First-principles data

Q: What does SevenNet-0 (machine-learned potential) give for a P atom occupying a S lattice site (next to 3 W) in a sheet of tantalum tungsten tin sulfide (TaW2SnS8) (1 in 32)?
A: The substitution energy is 0.73 eV.

Task: estimate the MACE-MPA-0 (machine-learned potential) result for a neutral S vacancy (next to 6 Y) in Y4ScS5 in I4/mmm (50-atom cell, from the pure elements).
Answer: E_form 3.77 eV

Task: estimate the DFT (PBEsol) result for a neutral S monovacancy in cobalt sulfate in Pnma, orthorhombic (48-atom cell, from the pure elements) (remark: not the ground state).
Answer: E_form 6.19 eV

Q: What does DFT (r2SCAN) give for intermetallic Ni4Cu in C2/m, monoclinic?
A: The K0 is 205 GPa.

Q: What does WC give for a Sb atom occupying a Bi lattice site in intermetallic La5Rh2Bi in Fmmm, orthorhombic (1 in 4) (remark: doubtful: it includes the strain energy of another functional's geometry)?
A: The substitution energy is -0.47 eV.

Q: What does PBEsol+DMFT give for a (110)-oriented intermetallic Ta2VFe surface in Fm-3m, cubic (4.3 Å film)?
A: The maximum PM-phase persistent d-shell moment is 0.814 Bohr magnetons, the largest unscreened (instantaneous) d-shell local moment is 2.047 Bohr magnetons and the quasiparticle mass renormalization is 1.502.

Q: What does DFT (r2SCAN) give for Bi substituting for Co in B2 TiCo in Pm-3m (1 in 16)?
A: The substitution energy is 2.35 eV.

Task: estimate the DFT (PBEsol) result for a (001)-oriented intermetallic Zr8Bi surface in I4/mmm, tetragonal (6.3 Å film).
Answer: E_vac − EF 3.68 eV

Q: What does r2SCAN+rVV10 give for the (110) surface of IrCo2Ga in F-43m (6.2 Å film) (remark: doubtful: it includes the strain energy of another functional's geometry)?
A: The surface energy γ is 2.10 J/m2.

Task: estimate the hybrid DFT (HSE06) result for a Ge atom occupying a N lattice site in CKNO in R3m, rhombohedral (1 in 16).
Answer: total spin moment per cell 1 Bohr magnetons and maximum local spin moment 0.256 Bohr magnetons

Q: What does DFT (PBEsol) give for lead cadmium sulfide (Pb2CdS3) in Immm, orthorhombic (remark: doubtful)?
A: The average ε∞ is 14.47 and the static refractive index n(0) averaged over directions is 3.804.

Q: What does rVV10 give for a (10-10)-oriented surface of calcium iridium aluminum silicide (Ca3IrAl3Si2) in P-62m, hexagonal (11.8 Å film)?
A: The E_vac − EF is 3.14 eV.

Q: What does DFT (PBEsol) give for a (010)-oriented surface of hafnium oxide (Hf4O) in Fdd2, orthorhombic (13.9 Å film)?
A: The average DOS within approximately ±0.2 eV of the Fermi level is 0.833 states/eV per atom.

Task: estimate the DFT (LDA) result for a neutral Nb-on-Pb antisite in lead hafnium niobium oxide (Pb2HfNbO6) in I4mm, tetragonal (30-atom cell, from the pure elements) (remark: doubtful: it includes the strain energy of another functional's geometry).
Answer: E_form 0.79 eV

Q: What does rev-vdW-DF2 give for a (001)-oriented intermetallic LaIrIn2 surface in Cmcm, orthorhombic (16.3 Å film)?
A: The average DOS within approximately ±0.2 eV of the Fermi level is 0.587 states/eV per atom.

Q: What does revTPSS give for a neutral interstitial He atom in lutetium bismuth oxide (LuBiO4) in C2/c, monoclinic (24-atom cell, from the pure elements) (remark: doubtful: it includes the strain energy of another functional's geometry)?
A: The E_form is 0.78 eV.